Computed values

r²SCAN+rVV10 run on IrAsSe (#198) finished: lowest zone-center optical phonon frequency = 121 1/cm, frequency of the highest optical mode at the Γ point (LO–TO splitting included) = 285 1/cm
r2SCAN run on SnZnLa2O6 (#148) finished: conduction-band density of states effective mass = 0.56 m0, electron effective mass in the lightest direction = 0.43 m0, electron effective mass in the heaviest direction = 0.65 m0, interband spacing to the next-higher band at the electron band edge = 0.73 eV, hole DOS mass = 7.31 m0, smallest principal effective mass of holes = 1.09 m0
HSE06 run on CrAcS3 (#167) finished: calculated electronic band gap = 1.47 eV
PBE run on ThLaH8 (#123) finished: net spin moment = 0.00 μB per atom